the reaction CH3O* → HCHO* + H* on Co/Si-terminated CoSi(100); rev-vdW-DF2 (remark: this method missed its lab check); activation barrier from the adsorbed reactant: 0.73 eV
Cl substituting for Co at the Σ3 (112)[1-10] symmetric tilt grain boundary in fluorite CoSi2, boundary loaded with 2.89 solute atoms per nm²; r²SCAN + Landauer transport (remark: this method missed its lab check on pure metals' clean boundaries; the solute changed the boundary's structure; may not be converged); specific resistance added to the clean boundary's: 0.68 fΩ m²; specific resistance: 2.39 fΩ m²; mean electron reflection probability: 66.0 %; Landauer conductance per area: 0.2762 ×10¹⁵ S/m²
dried amorphous SiO$_{2}$ surface with strained, exposed Si and a free OH density of 1.4 nm⁻², N atom (in C9H17N2Zr; bonded to 2 C and Zr; N-C 1.44 to 1.46 Å, N-Zr 2.05 Å) of reacted ZrCp(NMe2)3 (split into C9H17N2Zr (on O) and C2H6N (on Si)), areal coverage of 0.69 per square nanometer; HSE06 ΔSCF on r²SCAN+rVV10 geometries (remark: not checked against measurements; one small patch, and a learned potential made the glass; the surface is metastable, as it has a lower form; other products may be lower); core-level N 1s binding-energy shift (relative to N bonded to 2 C and Zr in gaseous ZrCp(NMe2)3): 0.29 eV
Co(SiCl$_{3}$)(CO)$_{2}$⁻ + CO⁺ ion-pair channel of gas-phase Co(SiCl$_{3}$)(CO)$_{3}$ under electron impact; r²SCAN-D4//ωB97X-D3(BJ) (remark: not checked against measurements; the double hybrid and the other functionals disagree); thermochemical threshold energy at 0 K: 13.00 eV
gaseous SrBr, name: strontium monobromide; binary-encounter-Bethe (BEB) theory on Hartree-Fock orbitals with an ωB97M-V threshold (remark: not checked against measurements); peak total electron-impact ionization cross section: 10.3 Å²; electron energy at the peak of the ionization cross section: 40 eV
clean AlN(10$\bar{1}$0) surface, C atom (in C2H6Al; bonded to 3 H and Al) of reacted AlMe3 (split into C2H6Al (on Al and N) and CH3 (on Al)), areal coverage of 1.08 per square nanometer; r²SCAN ΔSCF on r²SCAN+rVV10 geometries (remark: not checked against measurements; other products may be lower); core-level C 1s binding-energy shift (relative to C bonded to 3 H and Al in gaseous AlMe3): -0.80 eV; initial-state part of the C 1s shift (relative to C bonded to 3 H and Al in gaseous AlMe3): 0.40 eV; final-state (screening) part of the C 1s shift (relative to C bonded to 3 H and Al in gaseous AlMe3): -1.20 eV
H-transfer step from adsorbed CH$_{2}$NCH$_{2}$ to the Cu(111) surface, CH$_{2}$NCH$_{2}$* → CH$_{2}$NCH* + H*; optB88-vdW//rev-vdW-DF2 (remark: not checked against measurements); reaction energy (each species adsorbed separately): 0.66 eV
polar orthorhombic (Pca21) Hf0.5Zr0.5O2 with N on 3.12% of the anion sites and compensating vacancies on 1.56% of the O sites, stress-free, one quasi-random Hf16Zr16O61N2 cell, uniform polarization reversal with the polar and spacer layers swapping roles; HSE06 on r²SCAN+rVV10 geometries (remark: not checked against measurements); switching barrier: 62.7 meV per formula unit
amorphous In-Ga-Zn oxide (In:Ga:Zn = 2:1:1), O atom (bonded to 2 In and 1 Ga; to 2 In and 2 Ga without the defect; 3.48 Å from the defect) at interstitial H (charge +1; as a hydroxyl; nearest metals In at 2.7 Å, In at 2.7 Å, In at 2.8 Å, In at 3.2 Å and Ga at 3.4 Å); r²SCAN (remark: such values missed their lab check; a learned potential made the glass; the sign means little, as η is near 1); quadrupole coupling C_Q of ¹⁷O: -3.94 MHz; field-gradient asymmetry η: 1
SiClF3 adsorbed on Ni/Si-terminated NiSi(010) (axes b < a < c); detailed balance with unit sticking on optB88-vdW//rev-vdW-DF2 (remark: the same calculation in rev-vdW-DF2 missed its lab check on binding energies); log10 of the desorption rate constant in s⁻¹ (200 °C): 12.6; log10 of the desorption rate constant in s⁻¹ (300 °C): 13.0; log10 of the desorption rate constant in s⁻¹ (400 °C): 13.3
reaction CoH(tmeda)Cl* + H* → Co(tmeda)Cl* + H2* on Al/Co-terminated CoAl(110), tmeda: tetramethylethylenediamine; RPBE//rev-vdW-DF2 (remark: the program warned about an electronic state); activation barrier from the separately adsorbed reactants: 1.68 eV
anatase (TiO$_{2}$), N$_{\mathrm{O}}$-H$_{\mathrm{i}}$, charge +1, spin 1/2, about Cs symmetry, nucleus: N with 1 H at 1.03 Å and 3 Ti at 2.07 to 2.47 Å, part of the defect and with the most spin; HSE (remark: this charge is never the stable one); principal ¹⁴N hyperfine value (smallest in size): -12.8 MHz; principal ¹⁴N hyperfine value (middle in size): -15.0 MHz; principal ¹⁴N hyperfine value (largest in size): 101 MHz; core-polarization part of the isotropic ¹⁴N hyperfine coupling: -38.9 MHz
Mo$_{3}$Al (Pm$\bar{3}$n), point defect Ru$_{\mathrm{Al}}$; PBEsol + defect scattering theory (remark: not checked against measurements); residual resistivity in the dilute limit: 63.9 μΩ cm per at.%
gas-phase reaction PtF3 → PtF2 + F; a collision-limit estimate on PBE0-D3(BJ) with Lindemann falloff (remark: not checked against measurements; spin-orbit coupling is treated only roughly); log10 of an upper bound on the rate constant in s⁻¹ (300 °C, in 100 Pa of N2): -7.6
O-vacancy defect near the interface of an amorphous Al$_{2}$O$_{3}$ film on amorphous SiO$_{2}$, 5.9 Å deep in the a-SiO$_{2}$ layer measured from interface 2, bonded to 2 Si; HSE (remark: one site in one model; shallow levels aren't counted); stable charge with the Fermi level at the VBM of amorphous Al2O3: 2 e; stable charge with the Fermi level at the CBM of amorphous Al2O3: 0.00 e
TiO$_{2}$ (anatase, 8 f.u. cell, 1 Te in place of Ti), stress-free, space group Cm, the ideal anatase cell's axes a ≤ b, single domain at 0 K and fixed strain; GGA-PBEsol (remark: the same calculation in r2SCAN+rVV10 missed its lab check; functionals disagree on whether it's polar; the cell is polar, so this may be a frozen ferroelectric's response; the gap is narrow, which makes responses unsure); permittivity between fields of ±1 MV/cm (along a): 85.7; polarization induced by 1 MV/cm (along a): 7.50 μC/cm²; energy density stored at 1 MV/cm (along a): 3.71 J/cm³